Q: What does r2SCAN give for the (20-1) surface of Sc8Te3 (C2/m) (ending in Te over ScTe)?
A: The work function Φ is 3.90 eV.

Q: What does r2SCAN give for a (001) slab of Mg$_{4}$Ag$_{2}$In$_{5}$ (P2/m, #10) (terminated by MgIn over In)?
A: The work function Φ is 3.97 eV.

Task: estimate the r2SCAN result for a (100) slab of W$_{3}$P (I-42m, #121) (terminated by W over P, 2 W and 2 W).
Answer: work function Φ 3.71 eV

Q: What does r2SCAN give for a (110) slab of HfZr$_{4}$N$_{5}$ (I4/m, #87) (terminated by ZrN over ZrN and HfN)?
A: The work function Φ is 2.32 eV.

Task: estimate the r2SCAN result for a (011) slab of Sr$_{10}$Al$_{4}$Si$_{6}$O (Immm, #71) (terminated by Si over Sr).
Answer: work function Φ 3.43 eV

Q: What does r2SCAN give for the (100) surface of Ti2NbBi (P4/mmm) (ending in 2 Ti over NbBi)?
A: The work function Φ is 3.55 eV.

Task: estimate the r2SCAN result for a (11-21) slab of C40 TaGe$_{2}$ (terminated by TaGe$_{2}$ over TaGe$_{2}$ and TaGe$_{2}$).
Answer: work function Φ 4.37 eV

Task: estimate the r2SCAN+rVV10 result for the (101) surface of BaPt2P (I41/amd) (ending in Ba over P).
Answer: work function Φ 2.44 eV

Q: What does r2SCAN give for a (010) slab of Ru$_{5}$Si$_{3}$ (Pbam, #55) (terminated by RuSi over Ru)?
A: The work function Φ is 4.51 eV.

Q: What does r2SCAN give for a (100) slab of L21 ScAg$_{2}$In (terminated by ScIn over 2 Ag)?
A: The work function Φ is 3.82 eV.

Q: What does r2SCAN give for a (10-11) slab of ScSnO$_{2}$ (R-3m, #166) (terminated by a half layer of Sn over O)?
A: The work function Φ is 4.42 eV.

Q: What does r2SCAN give for a (010) slab of Sr$_{3}$Zn$_{4}$Ge$_{4}$ (Immm, #71) (terminated by Sr$_{3}$Zn$_{4}$Ge$_{4}$ over Sr$_{3}$Zn$_{4}$Ge$_{4}$)?
A: The work function Φ is 3.67 eV.

Task: estimate the r2SCAN result for the (110) surface of C15 NbCo2 (Fd-3m) (ending in NbCo over Co).
Answer: work function Φ 4.12 eV

Task: estimate the r2SCAN result for a (100) slab of L12 LaPd$_{3}$ (terminated by 2 Pd over LaPd).
Answer: work function Φ 4.87 eV

Q: What does r2SCAN give for a (20-1) slab of Sc$_{5}$TaC$_{4}$ (C2/m, #12) (terminated by Sc over Sc and 2 C)?
A: The work function Φ is 3.50 eV.

Q: What does r2SCAN give for a (101) slab of Zr$_{4}$RhIr (I422, #97) (terminated by Zr over Rh)?
A: The work function Φ is 3.72 eV.

Q: What does r2SCAN give for the (110) surface of ZrCu (Cm) (ending in Cu over Zr and Zr)?
A: The work function Φ is 3.95 eV.

Q: What does r2SCAN give for the (101) surface of L10 CoPt (P4/mmm) (ending in CoPt over CoPt)?
A: The work function Φ is 5.06 eV.

Q: What does r2SCAN give for a (001) slab of Mg$_{2}$Si$_{5}$N$_{8}$ (Cc, #9) (terminated by Si over Mg)?
A: The work function Φ is 5.27 eV.

Task: estimate the r2SCAN result for the (010) surface of Hf5B6 (Cmmm) (ending in Hf over B and B).
Answer: work function Φ 3.53 eV

Task: estimate the r2SCAN result for a (10-10) slab of HoAgSn (P6$_{3}$mc, #186) (terminated by AgSn over 2 Ho).
Answer: work function Φ 4.57 eV

Task: estimate the r2SCAN result for a (110) slab of Y$_{4}$Fe$_{3}$B$_{6}$ (C2/m, #12) (terminated by a half layer of Y over Y, 2 B and Fe).
Answer: work function Φ 2.72 eV

Q: What does r2SCAN give for a (001) slab of Bi$_{2}$Cu$_{3}$O$_{8}$ (P2$_{1}$/c, #14) (terminated by a half layer of Cu$_{2}$O$_{4}$ over BiO$_{2}$)?
A: The work function Φ is 6.41 eV.

Task: estimate the r2SCAN result for the (111) surface of Sc6In2O (Fm-3m) (ending in Sc3In over Sc3In).
Answer: work function Φ 3.63 eV